First-principles data

According to MACE-MPA-0 (machine-learned potential), tetragonal Sc$_2$NiTl (P4/mmm) has an elastic stiffness constant C$_{44}$ of 38.72 GPa, a Poisson's ratio (Hill) of 0.300, an isotropic aggregate V$_P$ of 4.067 km/s, a transverse elastic wave velocity in the polycrystal of 2.174 km/s and a θ$_D$^el of 267.7 K. At the PET-OMat-S (machine-learned potential) level, BaPdGe2 (R-3m) shows an elastic stiffness constant C$_{44}$ of 33.47 GPa, a Poisson's ratio (Hill) of 0.342, an isotropic aggregate V$_P$ of 3.616 km/s, a transverse elastic wave velocity in the polycrystal of 1.770 km/s and a θ$_D$^el of 203.4 K. According to PET-OMAD-S (machine-learned potential), BaCuZnIn (R3m) has an elastic stiffness constant C$_{44}$ of 9.05 GPa, a Poisson's ratio (Hill) of 0.358, an isotropic aggregate V$_P$ of 3.154 km/s, a transverse elastic wave velocity in the polycrystal of 1.485 km/s and a θ$_D$^el of 169.1 K. At the PET-OMat-S (machine-learned potential) level, tetragonal TaIr$_2$Ga (P4/mmm) shows an elastic stiffness constant C$_{44}$ of 107.6 GPa, a Poisson's ratio (Hill) of 0.311, an isotropic aggregate V$_P$ of 4.671 km/s, a transverse elastic wave velocity in the polycrystal of 2.444 km/s and a θ$_D$^el of 328.9 K. At the PET-OMAD-S (machine-learned potential) level, rhombohedral SrTiN$_2$ (R$\bar{3}$m) shows an elastic stiffness constant C$_{44}$ of 123.8 GPa, a Poisson's ratio (Hill) of 0.228, an isotropic aggregate V$_P$ of 7.560 km/s, a transverse elastic wave velocity in the polycrystal of 4.487 km/s and a θ$_D$^el of 638.2 K. At the PBEsol level, tetragonal BiSeO (I4/mmm) shows an elastic stiffness constant C$_{44}$ of 4.58 GPa and a Poisson's ratio (Hill) of 0.386. At the SevenNet-l3i5 (machine-learned potential) level, trigonal Hf$_2$Ta$_3$NbC$_6$ (P$\bar{3}$m1) shows an elastic stiffness constant C$_{44}$ of 192.9 GPa, a Poisson's ratio (Hill) of 0.262, an isotropic aggregate V$_P$ of 6.359 km/s, a transverse elastic wave velocity in the polycrystal of 3.610 km/s and a θ$_D$^el of 526.6 K. According to PBEsol, tetragonal PtS (P4$_2$/mmc) has an elastic stiffness constant C$_{44}$ of 28.41 GPa, a Poisson's ratio (Hill) of 0.395, an isotropic aggregate V$_P$ of 4.345 km/s, a transverse elastic wave velocity in the polycrystal of 1.812 km/s and a θ$_D$^el of 231.5 K. According to PET-OMAD-S (machine-learned potential), hexagonal TiNbGe (P$\bar{6}$2m) has an elastic stiffness constant C$_{44}$ of 79.30 GPa, a Poisson's ratio (Hill) of 0.298, an isotropic aggregate V$_P$ of 5.817 km/s, a transverse elastic wave velocity in the polycrystal of 3.122 km/s and a θ$_D$^el of 410.7 K. At the PET-MAD-S 1.6 (machine-learned potential) level, rhombohedral SrLaPSe (R3m) shows an elastic stiffness constant C$_{44}$ of 40.01 GPa, a Poisson's ratio (Hill) of 0.231, an isotropic aggregate V$_P$ of 4.523 km/s, a transverse elastic wave velocity in the polycrystal of 2.676 km/s and a θ$_D$^el of 285.8 K. According to PET-OMAD-S (machine-learned potential), trigonal BeCd$_2$SeTe$_2$ (P3m1) has an elastic stiffness constant C$_{44}$ of 14.96 GPa, a Poisson's ratio (Hill) of 0.368, an isotropic aggregate V$_P$ of 3.373 km/s, a transverse elastic wave velocity in the polycrystal of 1.539 km/s and a θ$_D$^el of 169.7 K. According to SevenNet-0 (machine-learned potential), rhombohedral MgAsO$_3$ (R$\bar{3}$) has an elastic stiffness constant C$_{44}$ of 63.23 GPa, a Poisson's ratio (Hill) of 0.295, an isotropic aggregate V$_P$ of 7.105 km/s, a transverse elastic wave velocity in the polycrystal of 3.832 km/s and a θ$_D$^el of 572.0 K. At the SevenNet-l3i5 (machine-learned potential) level, trigonal NbRuMo (P3m1) shows an elastic stiffness constant C$_{44}$ of 27.38 GPa, a Poisson's ratio (Hill) of 0.398, an isotropic aggregate V$_P$ of 5.031 km/s, a transverse elastic wave velocity in the polycrystal of 2.075 km/s and a θ$_D$^el of 277.5 K. According to MACE-MPA-0 (machine-learned potential), CsRbCd2Bi2 (P4mm) has an elastic stiffness constant C$_{44}$ of 5.72 GPa, a Poisson's ratio (Hill) of 0.285, an isotropic aggregate V$_P$ of 2.018 km/s, a transverse elastic wave velocity in the polycrystal of 1.107 km/s and a θ$_D$^el of 108.0 K. According to HSE06, tetragonal Mg$_2$SiSn (I4/mmm) has an elastic stiffness constant C$_{44}$ of 9.66 GPa. According to PET-MAD-S 1.6 (machine-learned potential), K5LiO2Po (P4/mmm) has an elastic stiffness constant C$_{44}$ of 9.08 GPa, a Poisson's ratio (Hill) of 0.281, an isotropic aggregate V$_P$ of 3.658 km/s, a transverse elastic wave velocity in the polycrystal of 2.018 km/s and a θ$_D$^el of 217.9 K. According to MACE-MPA-0 (machine-learned potential), ZnPtNi2N (P4/mmm) has an elastic stiffness constant C$_{44}$ of 36.46 GPa, a maximum zone-centre vibrational frequency of the computational cell of 520.0 cm-1, a Poisson's ratio (Hill) of 0.356, an isotropic aggregate V$_P$ of 4.594 km/s, a transverse elastic wave velocity in the polycrystal of 2.175 km/s and a θ$_D$^el of 322.3 K. At the PBEsol level, cubic CaAuAgIn (F$\bar{4}$3m) shows an elastic stiffness constant C$_{44}$ of 31.29 GPa, a Poisson's ratio (Hill) of 0.368, an isotropic aggregate V$_P$ of 3.289 km/s, a transverse elastic wave velocity in the polycrystal of 1.505 km/s and a θ$_D$^el of 184.1 K. According to PET-OMAD-S (machine-learned potential), rhombohedral MgYCu$_3$Ag (R3m) has an elastic stiffness constant C$_{44}$ of 39.52 GPa, a Poisson's ratio (Hill) of 0.303, an isotropic aggregate V$_P$ of 4.624 km/s, a transverse elastic wave velocity in the polycrystal of 2.458 km/s and a θ$_D$^el of 323.4 K. According to SevenNet-l3i5 (machine-learned potential), SrCaRhGa (R3m) has an elastic stiffness constant C$_{44}$ of 5.78 GPa, a Poisson's ratio (Hill) of 0.361, an isotropic aggregate V$_P$ of 3.122 km/s, a transverse elastic wave velocity in the polycrystal of 1.454 km/s and a θ$_D$^el of 153.0 K. At the MACE-MPA-0 (machine-learned potential) level, tetragonal ZnIn$_2$SnN$_4$ (I$\bar{4}$) shows an elastic stiffness constant C$_{44}$ of 81.54 GPa, a Poisson's ratio (Hill) of 0.313, an isotropic aggregate V$_P$ of 5.610 km/s, a transverse elastic wave velocity in the polycrystal of 2.928 km/s and a θ$_D$^el of 395.8 K. According to PBEsol, BeCdSn2Sb4 (I-42m) has an elastic stiffness constant C$_{44}$ of 30.91 GPa, a maximum zone-centre vibrational frequency of the computational cell of 465.8 cm-1, a Poisson's ratio (Hill) of 0.287, an isotropic aggregate V$_P$ of 3.711 km/s, a transverse elastic wave velocity in the polycrystal of 2.028 km/s and a θ$_D$^el of 215.1 K. According to PET-OMat-S (machine-learned potential), TaCu3 (P63/mmc) has an elastic stiffness constant C$_{44}$ of 62.66 GPa and a Poisson's ratio (Hill) of 0.405. At the rVV10 level, trigonal SnTiS$_2$Se$_2$ (P3m1) shows an elastic stiffness constant C$_{44}$ of 7.14 GPa and a Poisson's ratio (Hill) of 0.285. At the MACE-MPA-0 (machine-learned potential) level, rhombohedral RbSnAs (R3m) shows an elastic stiffness constant C$_{44}$ of 12.25 GPa, a Poisson's ratio (Hill) of 0.240, an isotropic aggregate V$_P$ of 3.124 km/s, a transverse elastic wave velocity in the polycrystal of 1.828 km/s and a θ$_D$^el of 186.8 K. At the PET-OMat-S (machine-learned potential) level, tetragonal TaPd$_2$Ni (P4/mmm) shows an elastic stiffness constant C$_{44}$ of 40.92 GPa and a Poisson's ratio (Hill) of 0.396. At the MACE-MPA-0 (machine-learned potential) level, Ga2AlIn2Sb5 (R3m) shows an elastic stiffness constant C$_{44}$ of 18.35 GPa, a Poisson's ratio (Hill) of 0.296, an estimated Vickers hardness (empirical correlation) of 3.253 GPa, an isotropic aggregate V$_P$ of 3.789 km/s, a transverse elastic wave velocity in the polycrystal of 2.041 km/s and a θ$_D$^el of 213.1 K. According to MACE-MPA-0 (machine-learned potential), tetragonal LaZrPd$_2$ (P4/mmm) has an elastic stiffness constant C$_{44}$ of 20.16 GPa, a Poisson's ratio (Hill) of 0.365, an isotropic aggregate V$_P$ of 3.516 km/s, a transverse elastic wave velocity in the polycrystal of 1.619 km/s and a θ$_D$^el of 194.5 K. According to PET-OMAD-S (machine-learned potential), hexagonal Hf$_4$GaC$_2$Se (P$\bar{6}$m2) has an elastic stiffness constant C$_{44}$ of 116.8 GPa, a Poisson's ratio (Hill) of 0.218, an isotropic aggregate V$_P$ of 4.888 km/s, a transverse elastic wave velocity in the polycrystal of 2.937 km/s and a θ$_D$^el of 386.2 K. At the SevenNet-l3i5 (machine-learned potential) level, tetragonal Ti$_2$NbSi$_2$ (P4/mbm) shows an elastic stiffness constant C$_{44}$ of 92.84 GPa, a Poisson's ratio (Hill) of 0.282, an isotropic aggregate V$_P$ of 7.199 km/s, a transverse elastic wave velocity in the polycrystal of 3.968 km/s and a θ$_D$^el of 525.8 K. According to Stillinger-Weber (force field), HgCd3STe3 (P3m1) has an elastic stiffness constant C$_{44}$ of 19.20 GPa, a Poisson's ratio (Hill) of 0.302, an isotropic aggregate V$_P$ of 3.450 km/s, a transverse elastic wave velocity in the polycrystal of 1.839 km/s and a θ$_D$^el of 193.8 K. According to PET-MAD-S 1.6 (machine-learned potential), hexagonal Zr$_3$Rh$_2$AuAl$_3$ (P$\bar{6}$2m) has an elastic stiffness constant C$_{44}$ of 90.07 GPa, a Poisson's ratio (Hill) of 0.313, an isotropic aggregate V$_P$ of 5.346 km/s, a transverse elastic wave velocity in the polycrystal of 2.791 km/s and a θ$_D$^el of 357.3 K.